Computed values

Compound & Case & Functional & Remark & Initial-state O 1s binding energy relative to the average for oxygen in the defect-free film [eV] & Initial-state O 1s core-level shift (CLS) from the same atom's binding energy in the pristine structure [eV] \\
\hline
InGaZnO$_{4}$ (amorphous, low density, 5.53 g/cm³) & O atom (bonded to 1 In, 1 Ga and 2 Zn; 3.44 Å from the defect) at an O vacancy holding one H (charge -1; as H on metal; the missing O was bonded to 1 Ga and 2 Zn; nearest metals Zn at 1.2 Å, Zn at 1.8 Å, Ga at 1.9 Å, Zn at 3.3 Å and Ga at 3.8 Å) & r²SCAN & not checked against measurements; a learned potential made the glass; it may ionize in a larger cell; metals trap two of the electrons, and in HSE06 such forms are almost never as stable as charge +1; without the cell's charged background, about 0.2 eV higher per unit of positive charge; with the core hole its sign may differ & 0.29 & -0.12 \\
amorphous oxide with a metal composition of In:Ga:Zn = 3:1:1 & O atom (bonded to 2 In and 1 Ga; to 3 In and 1 Ga without the defect; 3.41 Å from the defect) at an O vacancy holding one H (charge -1; as H on metal; the missing O was bonded to 4 In; nearest metals In at 2.2 Å, In at 2.3 Å, In at 2.5 Å, In at 2.6 Å and Ga at 3.5 Å) & r²SCAN & not checked against measurements; a learned potential made the glass; it may ionize in a larger cell; metals trap two of the electrons, and in HSE06 such forms are almost never as stable as charge +1; without the cell's charged background, about 0.2 eV higher per unit of positive charge; with the core hole its sign may differ & 0.13 & -0.12 \\
a-InGaO (In:Ga = 1:5) & O atom (bonded to 3 Ga; 3.06 Å from the defect) (the higher in shift of 2 such) at an O vacancy (charge 0; the missing O was bonded to 1 In and 2 Ga; nearest metals In at 1.8 Å, Ga at 1.8 Å, Ga at 3.0 Å, Ga at 3.1 Å and Ga at 3.5 Å) & r²SCAN & not checked against measurements; a learned potential made the glass; with the core hole its sign may differ & 0.43 & -0.09 \\
amorphous oxide with a metal composition of In:Ga:Zn = 2:1:3 & O atom (bonded to 2 In, 1 Ga and 1 Zn; 2.99 Å from the defect) at an O vacancy holding one H (charge +1; as H on metal; the missing O was bonded to 1 Ga and 2 Zn; nearest metals Ga at 1.8 Å, Zn at 1.9 Å, Zn at 2.1 Å, Zn at 2.9 Å and Ga at 3.3 Å) & r²SCAN & not checked against measurements; a learned potential made the glass; without the cell's charged background, about 0.2 eV higher per unit of positive charge; with the core hole its sign may differ & 0.44 & 0.03 \\
a-GaZnO (Ga:Zn = 2:1) & O atom (bonded to 1 Ga and 2 Zn; 2.62 Å from the defect) at interstitial H (charge +1; as a hydroxyl; nearest metals Ga at 2.4 Å, Ga at 2.6 Å, Zn at 2.6 Å, Ga at 2.6 Å and Zn at 3.2 Å) & r²SCAN & not checked against measurements; a learned potential made the glass; without the cell's charged background, about 0.2 eV higher per unit of positive charge; with the core hole its sign may differ & -0.66 & 0.31 \\
a-InGaO (In:Ga = 3:1) & O atom (bonded to 3 In and 1 Ga; 3.03 Å from the defect) at an O vacancy holding two H (charge 0; as two H on metals; the missing O was bonded to 4 In; nearest metals In at 2.2 Å, In at 2.2 Å, In at 2.2 Å, In at 2.4 Å and In at 3.7 Å) & r²SCAN & not checked against measurements; a learned potential made the glass; with the core hole its sign may differ & 0.40 & -0.04 \\
a-GaZnO (Ga:Zn = 1:2) & O atom (bonded to 1 Ga and 2 Zn; to 1 Ga and 3 Zn without the defect; 3.39 Å from the defect) at an O vacancy with one H 3.9 Å away (charge -1; as H on metal; the missing O was bonded to 1 Ga and 3 Zn; the metals nearest to the vacant site are Zn at 1.5 Å, Zn at 1.6 Å, Zn at 1.8 Å, Zn at 2.0 Å and Zn at 3.3 Å) & r²SCAN & not checked against measurements; a learned potential made the glass; metals trap two of the electrons, and in HSE06 such forms are almost never as stable as charge +1; without the cell's charged background, about 0.2 eV higher per unit of positive charge; with the core hole its sign may differ & -0.33 & -0.56 \\
amorphous oxide with a metal composition of In:Ga:Zn = 1:4:1 & O atom (bonded to 2 Ga and 1 Zn; 3.05 Å from the defect) at interstitial H (charge -1; as a hydroxyl; nearest metals Zn at 2.3 Å, Ga at 2.3 Å, In at 2.5 Å, Ga at 2.8 Å and Ga at 3.0 Å) & r²SCAN & not checked against measurements; a learned potential made the glass; metals trap two of the electrons, and in HSE06 such forms are almost never as stable as charge +1; without the cell's charged background, about 0.2 eV higher per unit of positive charge; with the core hole its sign may differ & 0.01 & 0.17 \\
a-In$_{2}$O$_{3}$ & O atom (bonded to 4 In; 2.61 Å from the defect) at interstitial H (charge -1; as H on metal; nearest metals In at 2.1 Å, In at 2.2 Å, In at 2.4 Å, In at 2.5 Å and In at 3.2 Å) & r²SCAN & not checked against measurements; a learned potential made the glass; usually not the lowest form at this charge; includes a lasting rearrangement of the glass; without the cell's charged background, about 0.2 eV higher per unit of positive charge; with the core hole its sign may differ & 0.50 & -0.11 \\
amorphous In-Ga-Zn oxide (In:Ga:Zn = 1:3:6) & O atom (bonded to 4 Zn; 3.46 Å from the defect) at interstitial H (charge -1; as a hydroxyl; nearest metals Zn at 2.6 Å, Zn at 2.6 Å, Zn at 2.6 Å, Ga at 2.7 Å and Zn at 2.7 Å) & r²SCAN & not checked against measurements; a learned potential made the glass; metals trap two of the electrons, and in HSE06 such forms are almost never as stable as charge +1; includes a lasting rearrangement of the glass; without the cell's charged background, about 0.2 eV higher per unit of positive charge; with the core hole its sign may differ & -0.12 & -0.65 \\
a-InGaO (In:Ga = 1:2) & O atom (bonded to 1 In and 2 Ga; 2.49 Å from the defect) at interstitial H (charge -1; as H on metal; nearest metals In at 1.8 Å, Ga at 1.9 Å, Ga at 2.6 Å, In at 2.7 Å and Ga at 3.2 Å) & r²SCAN & not checked against measurements; a learned potential made the glass; usually not the lowest form at this charge; without the cell's charged background, about 0.2 eV higher per unit of positive charge; with the core hole its sign may differ & -0.24 & -0.12 \\
amorphous oxide with a metal composition of In:Ga:Zn = 2:3:1 & O atom (bonded to 2 In and 1 Ga; 3.19 Å from the defect) at interstitial H (charge +1; as a hydroxyl; nearest metals Ga at 2.4 Å, Ga at 2.7 Å, Ga at 2.7 Å, Ga at 3.4 Å and In at 3.5 Å) & r²SCAN & not checked against measurements; a learned potential made the glass; without the cell's charged background, about 0.2 eV higher per unit of positive charge; with the core hole its sign may differ & 0.34 & -0.01 \\